First-principles data

Ge2Sb2Te5 (space group Cm); HSE06+SOC; intrinsic carrier concentration at 300 K: 2.2e+19 per cm³; intrinsic carrier concentration at 600 K: 4.8e+19 per cm³; intrinsic carrier concentration at 900 K: 9.6e+19 per cm³
Zr2Se (space group Pnnm); DFT (r2SCAN); first moment of the normalized zirconium partial phonon density of states: 161 1/cm; first moment of the normalized selenium partial phonon density of states: 176 1/cm
SnCa2Br6 (space group P-31m); r2SCAN+rVV10; specific heat at constant volume at 298 K: 0.321 J/g·K
NiNb4Si (space group P4/mcc); DFT (r2SCAN); √⟨u²⟩ per Cartesian component for Nb at 298 K: 0.063 Å; √⟨u²⟩ per Cartesian component for Ni at 298 K: 0.061 Å; √⟨u²⟩ per Cartesian component for Si at 298 K: 0.063 Å
GeSiAsP (space group P3m1), evaluated at temperature T = 300 K; r2SCAN+rVV10; frequency at which the normalised accumulated lattice thermal conductivity reaches 50%: 69 1/cm; frequency at which the normalised accumulated lattice thermal conductivity reaches 90%: 159 1/cm
In2Mg3F8 (space group C2/m); r2SCAN+rVV10; first-neighbor distance r(Mg–F): 1.97 Å; first-neighbor distance r(In–F): 2.35 Å
GaMg2CuSe4 (space group I-42m), positive charge carriers (holes); r2SCAN+SOC; Seebeck coefficient (1e+18 cm⁻³ doping, 300 K): 607 μV/K; Seebeck coefficient (1e+19 cm⁻³ doping, 300 K): 412 μV/K; Seebeck coefficient (1e+20 cm⁻³ doping, 300 K): 240 μV/K; Seebeck coefficient (1e+21 cm⁻³ doping, 300 K): 121 μV/K
LaTaO4 (space group P2/c); DFT (r2SCAN); maximum phonon wavenumber: 817 1/cm; highest long-wavelength LO phonon frequency ωLO: 817 1/cm; mean phonon frequency: 341 1/cm; first-moment Debye temperature: 655 K; largest gap in the phonon spectrum: 7 1/cm; energy of zero-point lattice vibrations: 63.5 meV per atom
CsClO4 (space group Pnma); DFT (r2SCAN); √⟨u²⟩ per Cartesian component for Cs at 0 K: 0.053 Å; √⟨u²⟩ per Cartesian component for Cl at 0 K: 0.059 Å; √⟨u²⟩ per Cartesian component for O at 0 K: 0.087 Å
Ba2OTe (space group P4/nmm), at 600 K; r2SCAN+rVV10; κL,a: 1.7 W/mK; lattice thermal conductivity along the b axis: 1.7 W/mK; phonon thermal conductivity parallel to c: 0.83 W/mK
MgBaS2 (space group Cmcm); r2SCAN+rVV10 (remark: has imaginary modes; without LO-TO splitting); ω_max(Γ): 416 1/cm
Ta6S (space group P-1), evaluated at temperature T = 600 K; DFT (r2SCAN); cubic-to-harmonic force ratio in percent at classical thermal displacements: 17; % of heat-carrying phonon scattering from 4ph processes: 6; percentage contribution of tunneling to thermal conductivity: 4
MgSr2Ge2O7 (space group P-42_1m); hybrid DFT (HSE06); electronic dielectric constant: 2.80; index of refraction (n): 1.67; optical anisotropy Δn: 0.027; reflectance R (hν < Eg): 0.063; clamped-ion polarisability: 15.9 Å³ per formula unit
eta-Fe2C; DFT (r2SCAN); rms vibrational amplitude of Fe in the a direction at 298 K: 0.067 Å; rms displacement of Fe along the b axis at 298 K: 0.066 Å; Fe c-axis RMS displacement at 298 K: 0.063 Å; rms vibrational amplitude of C in the a direction at 298 K: 0.072 Å; rms displacement of C along the b axis at 298 K: 0.072 Å; C c-axis RMS displacement at 298 K: 0.062 Å
orthorhombic NiLi2O2, conduction electrons; HSE06+SOC; Seebeck coefficient (1e+18 cm⁻³ doping, 900 K): -794 μV/K; Seebeck coefficient (1e+19 cm⁻³ doping, 900 K): -596 μV/K; Seebeck coefficient (1e+20 cm⁻³ doping, 900 K): -398 μV/K; Seebeck coefficient (1e+21 cm⁻³ doping, 900 K): -211 μV/K
Ga5AgSe8 (space group P-42m), evaluated at temperature T = 600 K; r2SCAN+rVV10; heat-carrier mean free path (median): 11 nm; median speed of heat-carrying phonons: 1.6 km s⁻¹; median heat-carrier lifetime: 6.7 ps